First-principles data

ωB97M-V//r2SCAN+rVV10 with a CCSD(T) cluster correction predicts that the reaction Si-H* + SiMe3(NMe2) → Si-SiMe3* + HNMe2 (ligand exchange on a hydrogen-ended surface) on H-passivated Si(110), one H per top Si (1.25 nm² surface cell) (remark: not checked against measurements) has a pre-reaction adsorption energy, negative when bound of -0.49 eV, an energy of reaction between isolated reactants and isolated products of 0.33 eV, a reaction energy from separated reactants to adsorbed products, before desorption of -0.03 eV and a desorption energy of the volatile product of 0.37 eV.
rev-vdW-DF2//r2SCAN+rVV10 predicts that the reaction SnH4(g) + H* → SnH3* + H2(g) (exchange with a surface group; the two bonds swap partners) at a surface Ge atom on H-covered Ge(111) (1.25 nm² cell) (remark: not checked against measurements) has a pre-reaction adsorption energy, negative when bound of -0.15 eV and a reaction energy for the lowest-energy site found, between separated reactants and separated products of -0.70 eV.